Relaxed structures from a DFT study of these cases:
- tetrakis(ethylmethylamido)hafnium adsorbed on bare Co(0001)
- the reaction Hf(NEtMe)4 → Hf(NEtMe)3* + NEtMe* (Hf(NEtMe)4 = tetrakis(ethylmethylamido)hafnium) on bare Co(0001)
- the reaction Hf(NEtMe)4 → C12H31HfN4* + H* (by C-H scission; Hf(NEtMe)4 = tetrakis(ethylmethylamido)hafnium) on bare Co(0001)

They can include metastable forms and reference structures, such as a clean host or a free molecule. Learned potentials proposed many of the starting structures, and made any amorphous part.

A slab (C12Co112H32HfN4, net moment 200.3 μB), relaxed in r2SCAN+rVV10 with the first 56 atoms held:
161
Lattice="13.0347 0 0 -6.5174 11.2884 0 0 0 27.5" pbc="T T F"
Co 3.724 0.538 6
Co 10.242 0.538 6
Co -0.466 1.344 6
Co 6.052 1.344 6
Co 1.862 2.15 6
Co 8.38 2.15 6
Co 4.19 2.956 6
Co 10.707 2.956 6
Co 0 3.763 6
Co 6.517 3.763 6
Co 2.328 4.569 6
Co 8.845 4.569 6
Co -1.862 5.375 6
Co 4.655 5.375 6
Co 0.466 6.182 6
Co 6.983 6.182 6
Co -3.724 6.988 6
Co 2.793 6.988 6
Co -1.397 7.794 6
Co 5.121 7.794 6
Co 0.931 8.601 6
Co 7.448 8.601 6
Co -3.259 9.407 6
Co 3.259 9.407 6
Co -0.931 10.213 6
Co 5.586 10.213 6
Co -5.121 11.02 6
Co 1.397 11.02 6
Co 5.121 0.269 8.001
Co 11.638 0.269 8.001
Co 0.931 1.075 8.001
Co 7.448 1.075 8.001
Co 3.259 1.881 8.001
Co 9.776 1.881 8.001
Co -0.931 2.688 8.001
Co 5.586 2.688 8.001
Co 1.397 3.494 8.001
Co 7.914 3.494 8.001
Co 3.724 4.3 8.001
Co 10.242 4.3 8.001
Co -0.466 5.107 8.001
Co 6.052 5.107 8.001
Co 1.862 5.913 8.001
Co 8.38 5.913 8.001
Co -2.328 6.719 8.001
Co 4.19 6.719 8.001
Co 0 7.526 8.001
Co 6.517 7.526 8.001
Co -4.19 8.332 8.001
Co 2.328 8.332 8.001
Co -1.862 9.138 8.001
Co 4.655 9.138 8.001
Co 0.466 9.945 8.001
Co 6.983 9.945 8.001
Co -3.724 10.751 8.001
Co 2.793 10.751 8.001
Co 3.729 0.539 10.048
Co 8.378 2.143 10.048
Co 1.859 2.153 10.043
Co 5.124 7.792 10.04
Co 3.255 9.386 10.031
Co 1.371 11.029 10.028
Co 10.274 0.531 10.07
Co -0.489 1.325 10.1
Co 6.044 1.365 10.092
Co 4.197 2.965 10.136
Co 10.702 2.965 10.05
Co 6.502 3.747 10.083
Co 0 3.758 10.053
Co 2.343 4.563 10.081
Co 8.838 4.57 10.051
Co -1.862 5.375 10.064
Co 4.639 5.363 10.077
Co 0.465 6.176 10.058
Co 6.98 6.178 10.051
Co -3.723 6.986 10.06
Co 2.785 6.99 10.062
Co -1.394 7.79 10.063
Co 0.93 8.599 10.077
Co 7.448 8.605 10.051
Co -3.255 9.399 10.057
Co -0.934 10.211 10.059
Co 5.575 10.24 10.096
Co -5.117 11.016 10.05
Co 2.762 10.727 11.905
Co 5.134 0.259 11.974
Co 0.921 1.066 11.961
Co 7.461 1.063 11.999
Co 3.215 1.824 11.976
Co 9.767 1.865 11.959
Co -0.943 2.697 11.972
Co 1.384 3.499 11.974
Co 7.925 3.482 11.965
Co 10.237 4.298 11.976
Co -0.462 5.115 11.986
Co 6.079 5.141 11.959
Co 1.867 5.908 11.984
Co 8.392 5.912 11.981
Co -2.324 6.715 11.991
Co 4.177 6.73 11.959
Co 0.001 7.524 11.99
Co 6.512 7.543 11.964
Co -4.185 8.32 11.985
Co 2.323 8.355 12.028
Co -1.859 9.129 11.987
Co 4.645 9.141 11.959
Co 6.983 9.937 11.977
Co 0.474 9.951 11.995
Co -3.723 10.727 11.967
Co 5.593 2.708 12.178
Co 3.735 4.307 12.15
Co 11.622 0.273 12.294
N 4.598 3.472 13.759
H 3.378 1.745 13.973
H 6.071 4.982 14.111
H 10.936 2.347 14.441
Hf 3.196 10.773 14.41
N 11.656 0.355 14.467
H 5.003 8.352 14.46
H 6.338 9.928 14.524
C 3.804 2.559 14.597
C 5.308 4.4 14.649
H 0.697 0.142 14.718
H -0.365 2.204 14.695
H 2.002 3.749 14.691
H 3.823 7.089 14.724
H 6.232 0.446 14.783
C 11.7 1.748 14.943
H 7.408 2.483 14.873
H 0.567 10.208 14.928
C 6.294 10.905 15.016
H 4.628 5.116 15.121
H 0.735 7.866 15.096
C 4.251 7.998 15.174
N 8.283 0.631 15.265
H 4.482 2.039 15.292
H 9.101 2.546 15.307
C 2.666 3.207 15.373
H 5.831 3.847 15.441
N 3.247 9.011 15.428
C 0.495 11.216 15.361
C 8.16 2.049 15.553
H 1.838 6.598 15.616
H 2.083 2.437 15.885
C 1.317 7.5 15.946
H 11.548 1.826 16.027
H 3.03 3.906 16.127
H 4.772 7.713 16.101
C 2.289 8.569 16.439
H 0.149 11.098 16.397
C 6.27 10.711 16.527
H 0.625 7.215 16.742
H 1.729 9.436 16.798
H 7.109 10.08 16.826
H 5.344 10.221 16.838
C 7.795 2.36 17
H -0.157 0.367 17.066
H 7.778 3.44 17.159
H 6.809 1.97 17.262
H 2.847 8.185 17.307
H 8.526 1.923 17.683

A slab (C12Co112H32HfN4, net moment 200.1 μB), relaxed in r2SCAN+rVV10 with the first 56 atoms held:
161
Lattice="13.0347 0 0 -6.5174 11.2884 0 0 0 27.5" pbc="T T F"
Co 3.724 0.538 6
Co 10.242 0.538 6
Co -0.466 1.344 6
Co 6.052 1.344 6
Co 1.862 2.15 6
Co 8.38 2.15 6
Co 4.19 2.956 6
Co 10.707 2.956 6
Co 0 3.763 6
Co 6.517 3.763 6
Co 2.328 4.569 6
Co 8.845 4.569 6
Co -1.862 5.375 6
Co 4.655 5.375 6
Co 0.466 6.182 6
Co 6.983 6.182 6
Co -3.724 6.988 6
Co 2.793 6.988 6
Co -1.397 7.794 6
Co 5.121 7.794 6
Co 0.931 8.601 6
Co 7.448 8.601 6
Co -3.259 9.407 6
Co 3.259 9.407 6
Co -0.931 10.213 6
Co 5.586 10.213 6
Co -5.121 11.02 6
Co 1.397 11.02 6
Co 5.121 0.269 8.001
Co 11.638 0.269 8.001
Co 0.931 1.075 8.001
Co 7.448 1.075 8.001
Co 3.259 1.881 8.001
Co 9.776 1.881 8.001
Co -0.931 2.688 8.001
Co 5.586 2.688 8.001
Co 1.397 3.494 8.001
Co 7.914 3.494 8.001
Co 3.724 4.3 8.001
Co 10.242 4.3 8.001
Co -0.466 5.107 8.001
Co 6.052 5.107 8.001
Co 1.862 5.913 8.001
Co 8.38 5.913 8.001
Co -2.328 6.719 8.001
Co 4.19 6.719 8.001
Co 0 7.526 8.001
Co 6.517 7.526 8.001
Co -4.19 8.332 8.001
Co 2.328 8.332 8.001
Co -1.862 9.138 8.001
Co 4.655 9.138 8.001
Co 0.466 9.945 8.001
Co 6.983 9.945 8.001
Co -3.724 10.751 8.001
Co 2.793 10.751 8.001
Co 10.247 0.542 10.045
Co 1.866 2.153 10.049
Co 2.329 4.564 10.048
Co -3.723 6.985 10.046
Co 5.12 7.795 10.047
Co 0.936 8.6 10.036
Co 3.263 9.403 10.048
Co -5.124 11.02 10.048
Co 3.738 0.536 10.059
Co -0.463 1.347 10.055
Co 8.355 2.14 10.126
Co 4.22 2.953 10.075
Co 10.704 2.958 10.052
Co -0.003 3.765 10.059
Co 6.498 3.757 10.122
Co 8.832 4.553 10.054
Co -1.865 5.374 10.057
Co 4.661 5.38 10.069
Co 0.464 6.178 10.055
Co 6.978 6.176 10.064
Co 2.796 6.98 10.054
Co -1.396 7.795 10.056
Co 7.446 8.597 10.055
Co -3.259 9.404 10.053
Co -0.939 10.22 10.065
Co 5.586 10.21 10.061
Co 1.387 11.047 10.088
Co 6.071 1.355 10.182
Co 8.394 5.942 11.947
Co 0.454 9.923 11.945
Co 2.84 10.722 11.938
Co 11.656 0.262 11.97
Co 0.925 1.084 11.976
Co 3.244 1.874 11.954
Co 9.807 1.89 11.97
Co -0.92 2.694 11.981
Co 1.39 3.493 11.977
Co 7.913 3.524 12.04
Co 3.694 4.333 11.953
Co 10.245 4.3 11.972
Co -0.468 5.106 11.989
Co 1.855 5.92 11.977
Co -2.324 6.707 11.977
Co 4.188 6.72 12.005
Co 0.001 7.512 11.969
Co 6.522 7.534 11.998
Co -4.201 8.334 11.969
Co 2.314 8.319 11.955
Co -1.873 9.114 11.977
Co 4.662 9.133 12.014
Co 6.989 9.957 11.977
Co -3.747 10.748 11.954
Co 5.099 0.249 12.056
Co 6.08 5.128 12.057
Co 5.509 2.696 12.2
Co 7.537 1.009 12.254
H 5.12 7.792 13.033
H 7.592 3.68 13.919
C 6.607 4.215 13.862
H -2.308 9.126 14.125
N 5.575 3.256 14.189
H 4.001 4.694 14.239
H 1.113 9.903 14.199
H 2.809 10.29 14.342
N 8.032 0.671 14.389
H 10.082 1.199 14.465
H -3.987 10.808 14.462
H 7.654 5.957 14.572
Hf 6.015 1.229 14.7
H 8.979 2.557 14.651
H 5.91 6.119 14.713
H -0.668 9.383 14.709
C 1.812 10.554 14.741
H 3.021 1.162 14.848
C 4.39 3.837 14.819
C 6.735 5.415 14.806
C 9.123 1.508 14.909
H 3.591 3.097 14.867
C -1.711 9.61 14.936
N -1.92 11.047 14.866
C 3.209 0.115 15.099
H 4.613 4.18 15.834
H 6.783 5.077 15.848
H 9.212 1.431 15.998
H -1.916 7.851 16.136
H -3.608 11.246 16.143
C -2.097 8.923 16.241
C 1.758 10.21 16.226
H 1.906 9.134 16.344
H 7.559 3.13 16.427
H -3.153 9.057 16.48
N 6.064 1.674 16.715
H 0.792 10.476 16.663
H 2.535 10.717 16.798
H -1.5 9.286 17.08
C 6.928 2.723 17.22
H 4.849 0.141 17.41
H 3.48 2.22 17.563
H 6.374 3.568 17.653
C 5.296 1.061 17.787
H 7.6 2.343 18.005
C 4.186 1.948 18.351
H 5.975 0.771 18.607
H 4.579 2.869 18.786
H 3.637 1.422 19.135

A slab (C12Co112H32HfN4, net moment 200.3 μB), relaxed in r2SCAN+rVV10 with the first 56 atoms held:
161
Lattice="13.0347 0 0 -6.5174 11.2884 0 0 0 27.5" pbc="T T F"
Co 3.724 0.538 6
Co 10.242 0.538 6
Co -0.466 1.344 6
Co 6.052 1.344 6
Co 1.862 2.15 6
Co 8.38 2.15 6
Co 4.19 2.956 6
Co 10.707 2.956 6
Co 0 3.763 6
Co 6.517 3.763 6
Co 2.328 4.569 6
Co 8.845 4.569 6
Co -1.862 5.375 6
Co 4.655 5.375 6
Co 0.466 6.182 6
Co 6.983 6.182 6
Co -3.724 6.988 6
Co 2.793 6.988 6
Co -1.397 7.794 6
Co 5.121 7.794 6
Co 0.931 8.601 6
Co 7.448 8.601 6
Co -3.259 9.407 6
Co 3.259 9.407 6
Co -0.931 10.213 6
Co 5.586 10.213 6
Co -5.121 11.02 6
Co 1.397 11.02 6
Co 5.121 0.269 8.001
Co 11.638 0.269 8.001
Co 0.931 1.075 8.001
Co 7.448 1.075 8.001
Co 3.259 1.881 8.001
Co 9.776 1.881 8.001
Co -0.931 2.688 8.001
Co 5.586 2.688 8.001
Co 1.397 3.494 8.001
Co 7.914 3.494 8.001
Co 3.724 4.3 8.001
Co 10.242 4.3 8.001
Co -0.466 5.107 8.001
Co 6.052 5.107 8.001
Co 1.862 5.913 8.001
Co 8.38 5.913 8.001
Co -2.328 6.719 8.001
Co 4.19 6.719 8.001
Co 0 7.526 8.001
Co 6.517 7.526 8.001
Co -4.19 8.332 8.001
Co 2.328 8.332 8.001
Co -1.862 9.138 8.001
Co 4.655 9.138 8.001
Co 0.466 9.945 8.001
Co 6.983 9.945 8.001
Co -3.724 10.751 8.001
Co 2.793 10.751 8.001
Co 10.242 0.534 10.05
Co 6.053 1.341 10.049
Co -0.475 1.354 10.031
Co -3.25 9.4 10.032
Co 3.713 0.561 10.074
Co 1.886 2.144 10.075
Co 8.379 2.15 10.058
Co 4.164 2.93 10.121
Co 10.702 2.96 10.066
Co -0.001 3.762 10.05
Co 6.507 3.758 10.057
Co 2.325 4.572 10.054
Co 8.838 4.568 10.063
Co -1.869 5.374 10.061
Co 4.648 5.361 10.06
Co 0.459 6.183 10.056
Co 6.978 6.187 10.059
Co -3.732 6.987 10.05
Co 2.79 6.99 10.056
Co -1.397 7.792 10.063
Co 5.118 7.791 10.06
Co 0.93 8.599 10.06
Co 7.439 8.629 10.107
Co 3.269 9.407 10.058
Co -0.933 10.214 10.051
Co 5.619 10.209 10.113
Co -5.136 11.002 10.056
Co 1.396 11.015 10.056
Co 0.925 1.069 11.947
Co -3.724 10.735 11.948
Co 5.124 0.257 11.961
Co 11.636 0.291 11.965
Co 7.449 1.073 11.973
Co 9.771 1.886 11.981
Co -0.922 2.682 11.98
Co 5.588 2.679 11.981
Co 1.381 3.496 11.958
Co 7.916 3.494 11.985
Co 3.713 4.299 11.998
Co 10.24 4.3 11.992
Co -0.472 5.112 11.981
Co 6.052 5.1 11.98
Co 1.85 5.92 11.967
Co 8.384 5.911 11.98
Co -2.326 6.717 11.982
Co 4.181 6.717 11.974
Co -0.005 7.528 11.989
Co 6.518 7.523 11.986
Co -4.175 8.332 11.968
Co 2.319 8.335 11.98
Co -1.869 9.147 11.977
Co 4.649 9.138 11.993
Co 0.467 9.941 11.984
Co 2.787 10.757 11.972
Co 3.208 1.813 12.307
Co 7.026 9.993 12.297
H 3.501 4.142 14.104
H 4.773 9.352 14.129
N 3.339 2.035 14.313
H -0.374 2.327 14.258
H 6.562 7.757 14.339
N 6.824 9.873 14.315
H 5.113 11.081 14.33
H 5.14 0.923 14.413
H 1.864 3.526 14.378
H 5.358 2.674 14.511
H -4.785 8.32 14.456
H -1.826 10.259 14.479
Hf 1.794 0.339 14.615
C 2.907 3.391 14.684
C 5.415 10.084 14.678
C 4.703 1.837 14.814
C 7.226 8.536 14.764
H -2.638 7.92 14.925
H -0.937 8.19 15.284
C -0.357 2.409 15.357
H 10.616 3.002 15.375
C -2.132 9.96 15.488
H -0.008 3.434 15.573
C -1.953 8.449 15.594
H 10.843 1.277 15.663
N -3.489 10.45 15.709
N 0.616 1.447 15.873
H 4.731 1.768 15.909
C 11.252 2.266 15.873
H 7.175 8.431 15.853
C 3.069 3.774 16.152
C 5.064 9.946 16.155
H -1.439 10.452 16.19
H 2.508 4.691 16.345
H 4.015 10.216 16.296
H 4.112 3.962 16.407
H 5.189 8.924 16.514
H -2.096 8.076 16.609
H 2.687 2.992 16.805
H 5.672 10.617 16.762
H 11.191 2.44 16.949
C -4.024 10.027 16.993
H -4.011 8.938 17.103
H -5.067 10.337 17.104
C 0.714 1.543 17.32
H 0.685 2.594 17.638
H 1.65 1.12 17.687
H -0.109 1.032 17.84
H -3.457 10.456 17.833
